Calculated properties

formula; space group; theory; result; experiment
B2 HfNi; Pm-3m; r2SCAN; "crystal density 12.55 g/cc; signed distance to the hull of all other phases (positive above) 116 meV atom⁻¹; cohesive energy per atom 5.93 eV/atom; density of states at the Fermi level 0.79 per eV per atom"; -
Cs3Bi; Pm-3m; HSE06; "crystal density 2.20 g/cc; signed distance to the hull of all other phases (positive above) 160 meV atom⁻¹"; Cs3Bi (phase not stated): density 5 g/cm³ (X-ray density)
molybdenum digermanide; Pnma; r2SCAN; "crystal density 8.49 g/cc; signed distance to the hull of all other phases (positive above) -78 meV atom⁻¹; cohesive energy per atom 4.60 eV/atom; density of states at the Fermi level 0.10 per eV per atom"; MoGe2 (β, MoSi2 type, I4/mmm): density 8.91 g/cm³ (X-ray)
In₅Bi₂Te; Cm; r2SCAN+rVV10; "crystal density 8.02 g/cc; signed distance to the hull of all other phases (positive above) 45 meV atom⁻¹; cohesive energy per atom 2.69 eV/atom; density of states at the Fermi level 0.43 per eV per atom"; -
thallium uranate; I4/mmm; r2SCAN; "crystal density 8.98 g/cc; signed distance to the hull of all other phases (positive above) 13 meV atom⁻¹; cohesive energy per atom 5.26 eV/atom"; -
Ba₃LaB₂₄; Im3̄m; r2SCAN; "crystal density 4.43 g/cc; signed distance to the hull of all other phases (positive above) 1 meV atom⁻¹; cohesive energy per atom 6.20 eV/atom; density of states at the Fermi level 0.05 per eV per atom"; -
CuSi2N3; Cc; r2SCAN; "crystal density 4.62 g/cc; signed distance to the hull of all other phases (positive above) 175 meV atom⁻¹; cohesive energy per atom 5.42 eV/atom"; -
NiAs₂O₄; P4₂/mbc; r2SCAN+U; "crystal density 4.70 g/cc; signed distance to the hull of all other phases (positive above) -40 meV atom⁻¹"; -
Ce2AlN3; C2/c; r2SCAN; "crystal density 6.60 g/cc; signed distance to the hull of all other phases (positive above) 95 meV atom⁻¹; cohesive energy per atom 5.90 eV/atom"; -
BaMg₃Sb₃; P6₃/mmc; r2SCAN; "crystal density 4.10 g/cc; signed distance to the hull of all other phases (positive above) 161 meV atom⁻¹; cohesive energy per atom 2.77 eV/atom; density of states at the Fermi level 0.73 per eV per atom"; -
Ti4Pt2C3; R-3m; r2SCAN; "crystal density 9.42 g/cc; cohesive energy per atom 6.79 eV/atom; density of states at the Fermi level 0.338 per eV per atom"; -
Sc5Zr2Ta3Os10; I4/mmm; r2SCAN; "crystal density 14.43 g/cc; signed distance to the hull of all other phases (positive above) -2 meV atom⁻¹; cohesive energy per atom 7.43 eV/atom; density of states at the Fermi level 0.23 per eV per atom"; -
Be₂SnSiN₄; Pc; r2SCAN; "crystal density 4.77 g/cc; signed distance to the hull of all other phases (positive above) 50 meV atom⁻¹; cohesive energy per atom 5.22 eV/atom"; -
strontium monogermanide; P2₁2₁2₁; PBEsol; "crystal density 4.82 g/cc; signed distance to the hull of all other phases (positive above) 64 meV atom⁻¹"; -
Y₃GaO₆; Cmc2₁; r2SCAN; "crystal density 5.42 g/cc; signed distance to the hull of all other phases (positive above) 1 meV atom⁻¹; cohesive energy per atom 6.67 eV/atom"; -
Bh-ordered CoPt; -; r2SCAN; "crystal density 15.78 g/cc; cohesive energy per atom 5.25 eV/atom; density of states at the Fermi level 0.852 per eV per atom"; CoPt (P4/mmm): density 15.5 g/cm³
HfTaTe; P4/nmm; r2SCAN+rVV10; "crystal density 11.78 g/cc; signed distance to the hull of all other phases (positive above) 26 meV atom⁻¹; cohesive energy per atom 6.36 eV/atom; density of states at the Fermi level 0.57 per eV per atom"; -
Pt2SnO6; P-31m; r2SCAN+rVV10; "crystal density 9.28 g/cc; signed distance to the hull of all other phases (positive above) 118 meV atom⁻¹; cohesive energy per atom 4.63 eV/atom"; -
PtAgAu4; Cmcm; r2SCAN+rVV10; "crystal density 17.79 g/cc; signed distance to the hull of all other phases (positive above) 40 meV atom⁻¹; cohesive energy per atom 4.09 eV/atom; density of states at the Fermi level 0.31 per eV per atom"; -
Ta₄FeSi; P4/mcc; r2SCAN; "crystal density 13.99 g/cc; signed distance to the hull of all other phases (positive above) 43 meV atom⁻¹; cohesive energy per atom 7.17 eV/atom; density of states at the Fermi level 0.69 per eV per atom"; -
ScMo₂N₄; Pnnm; r2SCAN; "crystal density 6.15 g/cc; signed distance to the hull of all other phases (positive above) -19 meV atom⁻¹; cohesive energy per atom 5.94 eV/atom; density of states at the Fermi level 0.28 per eV per atom"; -
CaRh3Zn2; P6/mmm; PBEsol; "crystal density 8.04 g/cc; signed distance to the hull of all other phases (positive above) 93 meV atom⁻¹; density of states at the Fermi level 0.95 per eV per atom"; -
HfZr₃O₈; P4̄2m; r2SCAN; "crystal density 7.15 g/cc; signed distance to the hull of all other phases (positive above) 33 meV atom⁻¹; cohesive energy per atom 7.57 eV/atom"; -
RbZnAlF₆; Imma; r2SCAN+rVV10; "crystal density 3.91 g/cc; signed distance to the hull of all other phases (positive above) 13 meV atom⁻¹; cohesive energy per atom 4.61 eV/atom"; -
Tb5ZrN6; P63/mmc; r2SCAN; "crystal density 9.34 g/cc; signed distance to the hull of all other phases (positive above) 62 meV atom⁻¹; density of states at the Fermi level 0.10 per eV per atom"; -
Ca₁₅PoS₁₄; Immm; r2SCAN; "crystal density 2.93 g/cc; signed distance to the hull of all other phases (positive above) 26 meV atom⁻¹; cohesive energy per atom 4.87 eV/atom"; -
NaCd2ScHf2S8; P2221; r2SCAN+rVV10; "crystal density 4.76 g/cc; signed distance to the hull of all other phases (positive above) 40 meV atom⁻¹; cohesive energy per atom 4.83 eV/atom"; -
Zr₂V₂C₃; C2/m; r2SCAN; "crystal density 6.12 g/cc; signed distance to the hull of all other phases (positive above) 4 meV atom⁻¹; cohesive energy per atom 7.04 eV/atom; density of states at the Fermi level 0.40 per eV per atom"; -
PrRhTe; F-43m; r2SCAN+rVV10; "crystal density 8.36 g/cc; signed distance to the hull of all other phases (positive above) -7 meV atom⁻¹"; -
SrN; C2/m; r2SCAN+rVV10; "crystal density 4.02 g/cc; signed distance to the hull of all other phases (positive above) -9 meV atom⁻¹; cohesive energy per atom 4.11 eV/atom"; -
WRu; C2/m; r2SCAN; "crystal density 15.97 g/cc; cohesive energy per atom 6.98 eV/atom; density of states at the Fermi level 0.732 per eV per atom"; -
Sr₈ON₄; F4̄3m; r2SCAN+rVV10; "crystal density 3.97 g/cc; signed distance to the hull of all other phases (positive above) 62 meV atom⁻¹; cohesive energy per atom 3.91 eV/atom"; -